TASK run on interstitial O near the interface of amorphous Al2O3 on amorphous InGaZnO4, 5.3 Å into the amorphous InGaZnO4 from interface 2, bonded to 1 Ga + 1 O + 1 Zn at charge +2, bonded to 1 Ga + 2 In at charge -2 (remark: one site in one model; a metastable level in HSE06; the same calculation in HSE06 missed its lab check) finished: transition level above valence band of amorphous InGaZnO4 (0/-1) = 1.11 eV
DFT-r2SCAN run on α-quartz SiO2, nitrogen at an interstitial site (N(i)), total spin moment of 1 μB in the -2 charge state and 0 μB in the -3 charge state, with a metastable structure in the -3 charge state (remark: one charge is never the lowest (negative U); an unsure charge correction; such values missed their lab check) finished: relaxation energy (charge -2, from the geometry of charge -3) = 2.13 eV, relaxation energy (charge -3, from the geometry of charge -2) = 2.04 eV
ωB97X-D3(BJ) run on gaseous CrO2F2⁻, doublet, anion of: difluorodioxochromium finished: Cr-O distance (center to ligand) = 1.578 Å, Cr-F distance (center to ligand) = 1.800 Å, F-Cr-F angle = 98 degrees, F-Cr-O angle = 110 degrees, O-Cr-O angle = 117 degrees
DFT-r2SCAN run on a-Ga-Zn-O (cation ratio Ga:Zn = 1:1), 12 non-hydroxyl O atoms (those within 4 Å of the defect) at interstitial H (charge -1; as a hydroxyl; nearest metals Ga at 2.4 Å, Ga at 2.5 Å, Zn at 2.5 Å, Ga at 2.7 Å and Ga at 2.9 Å) (remark: not checked against measurements; a learned potential made the glass; metals trap two of the electrons, and in HSE06 such forms are almost never as stable as charge +1; includes a lasting rearrangement of the glass; without the cell's charged background, about 0.2 eV higher per unit of positive charge) finished: mean initial-state O 1s binding-energy shift (relative to the same atoms without the defect) = -0.02 eV
ωB97M-V//ωB97X-D3(BJ) run on gas-phase dissociation SiCpMe3 → SiCpMe2 + CH3 (remark: not checked against measurements) finished: bond dissociation energy at 0 K = 4.02 eV
LAK on r2SCAN geometries run on amorphous oxide with a metal composition of In:Ga:Zn = 2:1:1, O atom (bonded to 3 In and 1 Ga; 2.41 Å from the defect) at interstitial H (charge -1; as a hydroxyl; nearest metals Zn at 2.5 Å, Zn at 2.6 Å, Ga at 2.7 Å, In at 2.8 Å and Ga at 3.0 Å) (remark: such values missed their lab check; a learned potential made the glass; the structure isn't a minimum in HSE06; metals trap two of the electrons, and in HSE06 such forms are almost never as stable as charge +1; includes a lasting rearrangement of the glass) finished: quadrupole coupling C_Q of ¹⁷O = -4.30 MHz
vdW-DF2 run on ZrCl4 on the bare rhodium (111) surface, molecular adsorption, coverage 1.01 nm⁻² (remark: the same calculation in r2SCAN+rVV10 missed its lab check) finished: adsorption energy (negative if bound) = -1.37 eV
RPBE on rescaled r2SCAN geometries run on Ir (Fm-3m, no. 225), chlorine at an interstitial site (Cl(i)), lowest-energy site, Cl coordinated by 4 Ir, Cl from HCl with H2 released (remark: not checked against measurements; the small cell strains the interstitial, raising its energy) finished: solution energy (without zero-point energy) = 9.15 eV, solution energy (with zero-point energy from r2SCAN) = 9.20 eV
PBEsol on r2SCAN+rVV10 geometries run on a shorted capacitor of polar (Pca21) Hf0.5Zr0.5O2 (111) between Ru(0001) electrodes, 6 cation planes thick, ordered alloy, hcp Ru strained to fit the film, abrupt single-domain model, polarization counted from cubic fluorite, with 1/2 O added and 1/2 H added for each outermost cation at its top interface, polarized away from the top interface (remark: not checked against measurements; includes any change in the interface's reconstruction) finished: energy change from the stoichiometric interface (relative to O2 and H2 at 0 K, uncorrected) = -2.64 eV per OH added
rev-vdW-DF2//r2SCAN+rVV10 run on LaF3(0001), reaction La* + F* + CH3COOH(g) → La(CH3COO)* + HF(g) at a top La atom (originally bonded to 9 F), 1.33 nm² cell (remark: not checked against measurements) finished: reaction energy of the ligand's uptake = 0.00 eV
transition-state theory on r2SCAN+rVV10 run on clean (0001) surface of ruthenium, reaction Ru(tmm)(CO)3 → Ru(tmm)(CO)2* + CO* (Ru(tmm)(CO)3 = tricarbonyl(trimethylenemethane)ruthenium) at a full inhibitor layer of benzenethiol (bound by PhSH → C6H5* + S* + ½ H2; 1.9 per nm²), surface cell area 1.57 nm², p = 10 Pa (remark: not checked against measurements; from a constrained structure, not a true saddle; the inhibitors move aside, over an unknown barrier; the top may be a constrained point on the way into the layer; with estimated vibrations) finished: log10 of the net rate per site in s⁻¹, ignoring competing reactions (150 °C) = -8.5, log10 of the net rate per site in s⁻¹, ignoring competing reactions (250 °C) = -7.0, log10 of the net rate per site in s⁻¹, ignoring competing reactions (350 °C) = -6.0
DFT-r2SCAN run on ZnGaInO4 (P2/m, no. 10), nitrogen-silicon pair (NO–SiGa), ordered rows of Ga and Zn, defect charge +1, C1 point symmetry finished: mean distance from Si to 3 O neighbours (for the defect's Si) = 1.668 Å, bond length N-Si (at the defect) = 1.756 Å, net spin moment = 1 μB
rev-vdW-DF2 run on Co(CH3CH(CH3)NCHCNCH(CH3)CH3)(iPr-dad) adsorbed on Co/Si-terminated CoSi(100), iPr-dad: 1,4-diisopropyl-1,4-diazabutadiene finished: shortest bond from adsorbate Co to surface Si = 2.29 Å, shortest bond from adsorbate Co to surface Co = 2.61 Å, shortest bond from adsorbate N to surface Si = 1.82 Å, shortest bond from adsorbate N to surface Co = 1.91 Å, shortest bond from adsorbate C to surface Si = 1.89 Å, longest C-C bond length within the adsorbate = 1.53 Å
optB88-vdW//rev-vdW-DF2 run on surface reaction Al(CH3)I_ads → AlI_ads + CH3_ads at the Al-terminated (001) surface of θ-CuAl2 (remark: this method puts whole depositions too far uphill) finished: reaction energy (each species adsorbed separately) = 0.29 eV
r2SCAN+rVV10 run on pristine (100) surface of TiN, reaction Ru(tmm)(CO)3 → Ru(tmm)(CO)2* + CO* (Ru(tmm)(CO)3 = tricarbonyl(trimethylenemethane)ruthenium) at a full inhibitor layer of HCOOH (bound by HCOOH → CHO2* + ½ H2; 5.6 per nm²), slab cell with a surface area of 1.78 nm² (remark: not checked against measurements; a product has no bond to the surface, and might desorb) finished: reaction energy (from the separated reactants to the adsorbed products) = 1.26 eV
DFT-r2SCAN run on amorphous oxide with a metal composition of In:Ga:Zn = 4:2:3, O atom (bonded to 1 In, 2 Ga and 1 Zn; 3.18 Å from the defect) at an O vacancy holding two H (charge +2; as one H on metal and a hydroxyl; the missing O was bonded to 3 In; nearest metals In at 2.0 Å, In at 2.2 Å, In at 2.2 Å, Ga at 3.0 Å and Zn at 3.1 Å) (remark: not checked against measurements; a learned potential made the glass; without the cell's charged background, about 0.2 eV higher per unit of positive charge; with the core hole its sign may differ) finished: initial-state O 1s binding-energy shift (relative to its element's mean in the defect-free film) = 0.81 eV, initial-state O 1s binding-energy shift (relative to the same atom without the defect) = 0.11 eV
ωB97M-V/SMD//B3LYP-D4 run on the aqueous oxidation of the Si-H bond of Si(SiH3)2(OH)-H (a cluster model of silicon) by peracetic acid, 3 further explicit waters, etchant at 1 mol/L, multistep oxidation (remark: this method missed its lab check) finished: Gibbs energy of the reactant complex relative to the separated reactants (25 °C) = 16.6 kJ/mol, Gibbs energy of the first transition state relative to the separated reactants (Si-O forms, 25 °C) = 83.1 kJ/mol, Gibbs energy of the first intermediate relative to the separated reactants (adduct, 25 °C) = 67.9 kJ/mol, Gibbs energy of the second transition state relative to the separated reactants (2 H transfers, 25 °C) = 68.8 kJ/mol, Gibbs energy of the second intermediate relative to the separated reactants (adduct, 25 °C) = 30.2 kJ/mol, Gibbs energy of the third transition state relative to the separated reactants (H-O forms, Si-H breaks, O-O breaks and 3 H transfers, 25 °C) = 97.9 kJ/mol
DFT-PBEsol run on H-covered In0.5Ga0.5P(001)-2×2, band of the P-H stretch of PH bonded to Ga, In and P (one mode per cell) at the reacting site before the step PH3(g) + H* → PH2* + H2(g) (at a surface P atom; with one H on each dimer), A_cell = 1.3 nm² finished: mean length of the stretching bonds = 1.428 Å
rev-vdW-DF2 run on W2B (I4/mcm, no. 140) finished: shortest B-B distance = 2.391 Å, shortest B-W distance = 2.386 Å, shortest W-W distance = 2.675 Å
r2SCAN-D4//ωB97X-D3(BJ) run on Br-loss channel forming SbF⁻ in DEA to gaseous SbFBr (remark: not checked against measurements) finished: thermochemical threshold energy at 0 K = 1.66 eV
DFT-r2SCAN run on c-In2O3, nitrogen replacing oxygen (NO) (remark: the spin is unsure) finished: unpaired electrons (charge +3) = 2, unpaired electrons (charge +2) = 1, unpaired electrons (charge +1) = 0.0, unpaired electrons (charge 0) = 1, unpaired electrons (charge -1) = 0.0
HSE06 + one-dimensional multiphonon theory run on alpha-GaN, tungsten replacing gallium (WGa), spin state with total moment 1 μB for defect charge +2 and 2 μB for defect charge +1 (remark: other routes probably dominate; such values missed their lab check badly, and real capture can be far faster) finished: direct multiphonon capture cross-section at 300 K (electron capture at charge +2) = 1.3e-16 cm², direct multiphonon capture cross-section at 150 K (electron capture at charge +2) = 1.4e-16 cm², direct multiphonon capture cross-section at 450 K (electron capture at charge +2) = 1.8e-16 cm², direct multiphonon capture coefficient at 300 K (electron capture at charge +2) = 3.4e-09 cm³/s, activation energy of the capture cross-section near 300 K (electron capture at charge +2) = 0.01 eV
DFT-r2SCAN run on RhAl (Pm-3m), free-standing 1.05 nm thick (110) film, 5 atomic layers, with 8 N atoms/nm² adsorbed in an ordered layer on the top face (remark: this method missed its lab check on elements' work functions; magnetic here, unlike the bulk, perhaps spuriously; the adsorbed layer is unstable against desorbing as molecules) finished: work function (mean of the top and bottom faces) = 5.47 eV
ωB97M-V//ωB97X-D3(BJ) run on gas-phase dissociation AlH(OMe)2⁺ → AlH(OMe) + OCH3⁺ (rearranged) (remark: not checked against measurements) finished: dissociation energy at 0 K = 2.39 eV
B2GP-PLYP-D3(BJ)//ωB97X-D3(BJ) run on gas-phase dissociative attachment (e + MgCl(OH) → OH⁻ + MgCl) (remark: not checked against measurements) finished: thermochemical threshold energy at 0 K = 2.84 eV
DFT-r2SCAN run on TiC (Fm-3m), manganese incorporated on the carbon sublattice finished: Bader charge of Mn = -0.21 e, magnetic moment of Mn = 2.41 μB, relaxation volume = 11.2 Å³, shortest Mn-Ti distance = 2.15 Å, shortest Mn-C distance = 2.27 Å
r2SCAN+rVV10//rev-vdW-DF2 run on the reaction C2H5* → C2H4* + H* on Ni/Si-terminated NiSi(010) (axes b < a < c) (remark: the same calculation in rev-vdW-DF2 missed its lab check) finished: activation barrier from the adsorbed reactant = 1.35 eV
B2GP-PLYP-D3(BJ)//ωB97X-D3(BJ) run on gaseous TaF2Cl2, name: dichlorodifluorotantalum (remark: not checked against measurements) finished: vertical ionization energy = 8.13 eV, adiabatic ionization energy = 7.30 eV, adiabatic electron affinity = 1.96 eV, anion vertical detachment energy = 2.73 eV
rev-vdW-DF2//r2SCAN+rVV10 run on bare W(110), methoxo(methyl)bis(methylcyclopentadienyl)hafnium adsorbed on a full inhibitor layer of butanal (bound by butanal → C4H7O* + ½ H2; 4.0 per nm²), 1.48 nm² cell (remark: not checked against measurements) finished: molecular adsorption energy (negative if bound) = -0.62 eV
optB88-vdW//rev-vdW-DF2 run on CH* + O* → OH* + C* on the Pt(111) surface (remark: the same calculation in rev-vdW-DF2 missed its lab check) finished: activation barrier from the separately adsorbed reactants = 2.03 eV
binary-encounter-Bethe (BEB) theory on Hartree-Fock orbitals with an ωB97M-V threshold run on gaseous CF3OCF3, name: bis(trifluoromethyl) ether (remark: not checked against measurements) finished: total electron-impact ionization cross section at 15 eV = 0.0294 Å², total electron-impact ionization cross section at 20 eV = 0.365 Å², total electron-impact ionization cross section at 30 eV = 2.75 Å², total electron-impact ionization cross section at 50 eV = 6.20 Å², total electron-impact ionization cross section at 70 eV = 7.93 Å², total electron-impact ionization cross section at 100 eV = 8.93 Å²
B2GP-PLYP-D3(BJ)//ωB97X-D3(BJ) run on dipolar dissociation (DD) channel e⁻ + SiHClBr → H⁻ + [SiClBr]⁺ + e⁻ (gas phase) (remark: not checked against measurements) finished: thermochemical threshold energy at 0 K = 10.80 eV